First-principles data

When tetragonal (P42/nmc) HfO2 with Sr on 3.12% of the cation sites and Ta on 6.25% of the cation sites (stress-free, one quasi-random Hf29Ta2SrO64 cell) is calculated with DFT (LDA) (remark: the same calculation in r2SCAN+rVV10 missed its lab check; the tetragonal cell is distorted, and is tetragonal only on average), the mean static permittivity (at fixed strain) is 29.1, the lowest principal static permittivity (at fixed strain) is 24.0, the middle principal static permittivity (at fixed strain) is 30.6 and the highest principal static permittivity (at fixed strain) is 32.6.

When perovskite SrZrO3 with 2 La for Sr and 1 Sr vacancy in 8 formula units (lowest arrangement found, stress-free, space group Pm, pseudocubic axes a ≤ b ≤ c, single domain at 0 K and fixed strain) is calculated with DFT (LDA) (remark: the same calculation in r2SCAN+rVV10 missed its lab check; the cell is polar, so this may be a frozen ferroelectric's response), the mean static permittivity is 31.6, the static permittivity along a is 35.0, the static permittivity along b is 33.1 and the static permittivity along c is 26.8.

We ran DFT-PBEsol on NaTaO₃ with the perovskite structure ((110) film at +2% biaxial strain, space group Pna21, pseudocubic axes a ≤ b, single domain at 0 K and fixed strain) (remark: the same calculation in r2SCAN+rVV10 missed its lab check; functionals disagree on how polar it is; the cell is polar, so this may be a frozen ferroelectric's response; the soft mode is very sensitive to the pseudopotentials) and found that its mean static permittivity is 162, its static permittivity normal to the film is 128, its static permittivity along a is 169, its static permittivity along b is 169 and its static permittivity along c is 147.

We ran DFT (LDA) on monoclinic (P21/c) HfO2 with Se on 3.12% of the anion sites (stress-free, Hf32O62Se2 cell) and found that its mean static permittivity (at fixed strain) is 19.1, its lowest principal static permittivity (at fixed strain) is 15.6, its middle principal static permittivity (at fixed strain) is 19.5 and its highest principal static permittivity (at fixed strain) is 22.2.

When tetragonal (P42/nmc) HfO2 with Si on 6.25% of the cation sites and Sn on 6.25% of the cation sites (stress-free, one quasi-random Hf28Si2Sn2O64 cell) is calculated with DFT-r2SCAN (remark: the same calculation in r2SCAN+rVV10 missed its lab check; the tetragonal cell is distorted, and is tetragonal only on average; functionals disagree widely), the mean static permittivity (at fixed strain) is 22.4, the lowest principal static permittivity (at fixed strain) is 16.0, the middle principal static permittivity (at fixed strain) is 24.6 and the highest principal static permittivity (at fixed strain) is 26.6.

When a (001) superlattice of anatase TiO2 and ZrO2 (2 and 1 cation planes in turn, stress-free, space group C2/c, the ideal anatase cell's axes a ≤ b, single domain at 0 K and fixed strain) is calculated with DFT-PBEsol (remark: the same calculation in r2SCAN+rVV10 missed its lab check), the mean static permittivity is 40.5, the static permittivity normal to the layers is 23.0, the static permittivity along a is 49.2, the static permittivity along b is 49.2 and the static permittivity along c is 23.0.

We ran DFT-PBEsol on tetragonal (P42/nmc) ZrO2 with Al on 3.12% of the cation sites and H on 1.56% of the anion sites (stress-free, one quasi-random Zr31AlO63H cell) (remark: the same calculation in r2SCAN+rVV10 missed its lab check) and found that its mean static permittivity (at fixed strain) is 47.1, its lowest principal static permittivity (at fixed strain) is 20.2, its middle principal static permittivity (at fixed strain) is 59.3 and its highest principal static permittivity (at fixed strain) is 61.6.

When the 8-formula-unit perovskite BaTiO₃ cell containing 1 La and 1 Li in place of Ba atoms (lowest arrangement found, stress-free, space group P4mm, pseudocubic axes a ≤ b ≤ c, single domain at 0 K and fixed strain) is calculated with r²SCAN+rVV10 with PBEsol's Born charges and ε∞ (remark: this method missed its lab check; a very soft mode makes the permittivity uncertain along one axis; functionals disagree over twofold along one direction; the cell is polar, so this may be a frozen ferroelectric's response), the mean static permittivity is 1100, the static permittivity along a is 1640, the static permittivity along b is 1640 and the static permittivity along c is 28.9.

When tetragonal (P42/nmc) ZrO2 with Mg on 6.25% of the cation sites and Ta on 12.5% of the cation sites (stress-free, one quasi-random Zr26Ta4Mg2O64 cell) is calculated with DFT-HSE06 (remark: the same calculation in r2SCAN+rVV10 missed its lab check; the tetragonal cell is distorted, and is tetragonal only on average), the mean static permittivity (at fixed strain) is 49.4, the lowest principal static permittivity (at fixed strain) is 19.5, the middle principal static permittivity (at fixed strain) is 56.6 and the highest principal static permittivity (at fixed strain) is 72.0.

When an anatase-type TiO₂–SiO₂ superlattice with (100) stacking (2 and 1 cation planes in turn, stress-free, space group P1, the ideal anatase cell's axes, single domain at 0 K and fixed strain) is calculated with DFT (LDA) (remark: the same calculation in r2SCAN+rVV10 missed its lab check), the mean static permittivity is 26.1, the static permittivity normal to the layers is 26.1, the static permittivity along a is 26.1, the static permittivity along b is 31.8 and the static permittivity along c is 20.5.

When t-Hf₀.₂₅Zr₀.₇₅O₂:Mg (P42/nmc) with 6.25% Mg on the cation sublattice and 3.12% charge-compensating V_O on the O sublattice (stress-free, one quasi-random Zr23Hf7Mg2O62 cell) is calculated with DFT (LDA) (remark: the same calculation in r2SCAN+rVV10 missed its lab check), the mean static permittivity (at fixed strain) is 37.9, the lowest principal static permittivity (at fixed strain) is 22.4, the middle principal static permittivity (at fixed strain) is 43.3 and the highest principal static permittivity (at fixed strain) is 48.0.

We ran DFT (LDA) on perovskite BaTiO3 with 4 Na for Ba and 4 Nb for Ti in 8 formula units (one quasi-random cell, stress-free, space group Cc, pseudocubic axes a ≤ b ≤ c, single domain at 0 K and fixed strain) (remark: the same calculation in r2SCAN+rVV10 missed its lab check; the cell is polar, so this may be a frozen ferroelectric's response) and found that its mean static permittivity is 87.6, its static permittivity along a is 110, its static permittivity along b is 76.3 and its static permittivity along c is 76.3.

When monoclinic (P21/c) Hf0.5Zr0.5O2 with N on 3.12% of the anion sites and compensating vacancies on 1.56% of the O sites (clamped to the polar phase's (001) plane at -2% biaxial strain, in its own lowest orientation, one quasi-random Hf16Zr16O61N2 cell) is calculated with r²SCAN+rVV10 (remark: not checked against measurements), the mean static permittivity (at fixed strain) is 17.6, the static permittivity normal to the film (at fixed strain, with its long axis along the film's normal and its twofold axis in the film's plane) is 15.5, the mean optical permittivity is 4.84, the lowest principal static permittivity (at fixed strain) is 15.2, the middle principal static permittivity (at fixed strain) is 18.6 and the highest principal static permittivity (at fixed strain) is 19.0.

When charge-compensated Y/Si co-doped polar orthorhombic ZrO₂ (Pca2_1) with Y on 12.5% and Si on 6.25% of cation sites and vacancies on 3.12% of O sites (stress-free, one quasi-random Zr26Y4Si2O62 cell) is calculated with DFT-r2SCAN, the mean static permittivity (at fixed strain) is 29.5, the static permittivity along the long axis a (at fixed strain) is 22.8, the static permittivity along b (at fixed strain) is 27.5 and the static permittivity along the polar axis c (at fixed strain) is 38.3.

When an anatase-type TiO₂–SnO₂ superlattice with (100) stacking (3 and 1 cation planes in turn, stress-free, space group Pmma, the ideal anatase cell's axes, single domain at 0 K and fixed strain) is calculated with r²SCAN+rVV10 with PBEsol's Born charges and ε∞ (remark: this method missed its lab check), the mean static permittivity is 45.5, the static permittivity normal to the layers is 55.2, the static permittivity along a is 55.2, the static permittivity along b is 60.1 and the static permittivity along c is 21.3.

We ran DFT (LDA) on rock-salt MgO with 2 Hf for Mg and 2 Mg vacancies in 16 formula units (lowest arrangement found, stress-free, space group C2/m, pseudocubic axes a ≤ b ≤ c, single domain at 0 K and fixed strain) (remark: the same calculation in r2SCAN+rVV10 missed its lab check; r2SCAN+rVV10 misses the rise in permittivity seen in real (Be,Mg)O films) and found that its mean static permittivity is 12.2, its static permittivity along a is 10.2, its static permittivity along b is 13.2 and its static permittivity along c is 13.2.

We ran DFT (LDA) on a rutile TiO₂ supercell (16 formula units) with 2 Ga and 1 Mo substituting for Ti atoms (lowest arrangement found, stress-free, space group Fmm2, the ideal rutile cell's axes a ≤ b, single domain at 0 K and fixed strain) (remark: the same calculation in r2SCAN+rVV10 missed its lab check; functionals disagree on whether it's polar; the cell is polar, so this may be a frozen ferroelectric's response; undoped rutile TiO2 comes out much too soft) and found that its mean static permittivity is 351, its static permittivity along a is 418, its static permittivity along b is 418 and its static permittivity along c is 217.

When a perovskite BaZrO₃ supercell of 8 formula units with 2 Zr replaced by Al and 1 O removed (lowest arrangement found, stress-free, space group Amm2, pseudocubic axes a ≤ b ≤ c, single domain at 0 K and fixed strain) is calculated with DFT (LDA) (remark: the same calculation in r2SCAN+rVV10 missed its lab check), the mean static permittivity is 38.4, the static permittivity along a is 33.3, the static permittivity along b is 33.3 and the static permittivity along c is 48.6.

We ran DFT-r2SCAN on HfO₂ (tetragonal, P42/nmc) with 3.12% of the anions replaced by S (stress-free, Hf32O62S2 cell) (remark: the same calculation in r2SCAN+rVV10 missed its lab check; the tetragonal cell is distorted, and is tetragonal only on average) and found that its mean static permittivity (at fixed strain) is 30.9, its lowest principal static permittivity (at fixed strain) is 23.7, its middle principal static permittivity (at fixed strain) is 30.7 and its highest principal static permittivity (at fixed strain) is 38.3.

When a rutile TiO₂ supercell (16 formula units) with 1 In and 1 P substituting for Ti atoms (lowest arrangement found, stress-free, space group Cm, the ideal rutile cell's axes a ≤ b, single domain at 0 K and fixed strain) is calculated with DFT-PBEsol (remark: the same calculation in r2SCAN+rVV10 missed its lab check; the cell is polar, so this may be a frozen ferroelectric's response; undoped rutile TiO2 comes out much too soft), the mean static permittivity is 155, the static permittivity along a is 144, the static permittivity along b is 144 and the static permittivity along c is 178.

We ran DFT (LDA) on monoclinic (P21/c) ZrO2 with La on 12.5% of the cation sites and W on 6.25% of the cation sites (stress-free, one quasi-random Zr26La4W2O64 cell) (remark: the monoclinic phase is strongly distorted) and found that its mean static permittivity (at fixed strain) is 25.3, its lowest principal static permittivity (at fixed strain) is 19.8, its middle principal static permittivity (at fixed strain) is 25.7 and its highest principal static permittivity (at fixed strain) is 30.3.

When monoclinic HfO₂, space group P21/c, doped with silver (6.25% of cation sites) and containing 4.69% compensating oxygen vacancies (stress-free, one quasi-random Hf30Ag2O61 cell) is calculated with DFT-PBEsol, the mean static permittivity (at fixed strain) is 17.6, the lowest principal static permittivity (at fixed strain) is 15.1, the middle principal static permittivity (at fixed strain) is 18.4 and the highest principal static permittivity (at fixed strain) is 19.3.

When ZrO₂:(Sc,Cl) in the polar Pca2₁ phase, 6.25% cation-site Sc and 3.12% anion-site Cl (stress-free, one quasi-random Zr30Sc2O62Cl2 cell) is calculated with DFT-r2SCAN, the mean static permittivity (at fixed strain) is 26.8, the static permittivity along the long axis a (at fixed strain) is 22.8, the static permittivity along b (at fixed strain) is 28.0 and the static permittivity along the polar axis c (at fixed strain) is 29.6.

When t-Hf₀.₅Zr₀.₅O₂:Mg (P42/nmc) with 6.25% Mg on the cation sublattice and 3.12% charge-compensating V_O on the O sublattice (clamped to the polar phase's (111) plane at -2% biaxial strain, in its own lowest orientation, one quasi-random Hf15Zr15Mg2O62 cell) is calculated with DFT (LDA) (remark: the same calculation in r2SCAN+rVV10 missed its lab check; the tetragonal cell is distorted, and is tetragonal only on average), the mean static permittivity (at fixed strain) is 29.9, the static permittivity normal to the film (at fixed strain, with its fourfold axis at about 55° to the film's normal) is 29.5, the lowest principal static permittivity (at fixed strain) is 21.0, the middle principal static permittivity (at fixed strain) is 30.1 and the highest principal static permittivity (at fixed strain) is 38.6.

When monoclinic Hf₀.₅Zr₀.₅O₂, space group P21/c, doped with barium (6.25% of cation sites) and containing 3.12% compensating oxygen vacancies (clamped to the polar phase's (111) plane at 0% biaxial strain, in its own lowest orientation, one quasi-random Hf15Zr15Ba2O62 cell) is calculated with DFT (LDA) (remark: not checked against measurements), the mean static permittivity (at fixed strain) is 21.5, the static permittivity normal to the film (at fixed strain, with its long axis at about 55° to the film's normal, its twofold axis at about 55° to the film's normal and the normal within its acute angle) is 19.7, the mean optical permittivity is 5.07, the lowest principal static permittivity (at fixed strain) is 16.8, the middle principal static permittivity (at fixed strain) is 21.4 and the highest principal static permittivity (at fixed strain) is 26.2.

We ran DFT (LDA) on monoclinic Hf₀.₅Zr₀.₅O₂, space group P21/c, doped with zinc (3.12% of cation sites) and containing 1.56% compensating oxygen vacancies (clamped to the polar phase's (111) plane at +2% biaxial strain, in its own lowest orientation, one quasi-random Zr16Hf15ZnO63 cell) (remark: not checked against measurements) and found that its mean static permittivity (at fixed strain) is 19.7, its static permittivity normal to the film (at fixed strain, with its long axis at about 55° to the film's normal, its twofold axis at about 55° to the film's normal and the normal within its obtuse angle) is 20.6, its mean optical permittivity is 5.27, its lowest principal static permittivity (at fixed strain) is 17.0, its middle principal static permittivity (at fixed strain) is 20.5 and its highest principal static permittivity (at fixed strain) is 21.5.

When tetragonal (P42/nmc) HfO2 with Mg on 3.12% of the cation sites, compensating vacancies on 1.56% of the O sites and uncompensated vacancies on 3.12% of the O sites (stress-free, one quasi-random Hf31MgO61 cell) is calculated with DFT-r2SCAN (remark: the same calculation in r2SCAN+rVV10 missed its lab check; the tetragonal cell is distorted, and is tetragonal only on average; the cell is held, and may deform if free; linear only in small fields; functionals disagree widely; the atoms moved further after the cell was relaxed, which leaves some stress), the mean static permittivity (at fixed strain) is 43.6, the lowest principal static permittivity (at fixed strain) is 19.1, the middle principal static permittivity (at fixed strain) is 36.7 and the highest principal static permittivity (at fixed strain) is 74.9.

When perovskite SrZrO3 with 2 K for Sr and 1 O vacancy in 8 formula units (lowest arrangement found, stress-free, space group Pm, pseudocubic axes a ≤ b ≤ c, single domain at 0 K and fixed strain) is calculated with DFT-PBEsol (remark: the same calculation in r2SCAN+rVV10 missed its lab check; the cell is polar, so this may be a frozen ferroelectric's response), the mean static permittivity is 35.1, the static permittivity along a is 37.0, the static permittivity along b is 33.8 and the static permittivity along c is 34.7.

When tetragonal (P42/nmc) ZrO2 with La on 12.5% of the cation sites and Mo on 6.25% of the cation sites (stress-free, one quasi-random Zr26La4Mo2O64 cell) is calculated with DFT-PBEsol (remark: the same calculation in r2SCAN+rVV10 missed its lab check; the tetragonal cell is distorted, and is tetragonal only on average), the mean static permittivity (at fixed strain) is 50.4, the lowest principal static permittivity (at fixed strain) is 25.0, the middle principal static permittivity (at fixed strain) is 48.5 and the highest principal static permittivity (at fixed strain) is 77.6.

When GdScO₃ with the perovskite structure ((111) film at +2% biaxial strain, space group P21/c, pseudocubic axes a ≤ b ≤ c, single domain at 0 K and fixed strain) is calculated with DFT-PBEsol (remark: not checked against measurements), the mean static permittivity is 26.2, the static permittivity normal to the film is 27.6, the static permittivity along a is 24.0, the static permittivity along b is 24.0 and the static permittivity along c is 30.6.

We ran r²SCAN+rVV10 with PBEsol's Born charges and ε∞ on layered perovskite Sr₅Ti₄O₁₃ (Ruddlesden-Popper) with 1 La in place of Sr and 1 Sc in place of Ti for every 2 formula units (lowest arrangement found, stress-free, space group P1, the ideal Ruddlesden-Popper cell's axes a ≤ b, single domain at 0 K and fixed strain) (remark: this method missed its lab check; a very soft mode makes the permittivity uncertain along one axis; functionals disagree over twofold along one direction; the cell is polar, so this may be a frozen ferroelectric's response) and found that its mean static permittivity is 222, its static permittivity along a is 471, its static permittivity along b is 160 and its static permittivity along c is 36.3.

We ran DFT (LDA) on layered perovskite Sr₅Ti₄O₁₃ (Ruddlesden-Popper type) with Hf occupying 1 of the Ti sites in every 2 formula units (stress-free, space group C2, the ideal Ruddlesden-Popper cell's axes a ≤ b, single domain at 0 K and fixed strain) (remark: the same calculation in r2SCAN+rVV10 missed its lab check; a very soft mode makes the permittivity uncertain along one axis; functionals disagree on whether it's polar) and found that its mean static permittivity is 166, its static permittivity along a is 222, its static permittivity along b is 229 and its static permittivity along c is 47.1.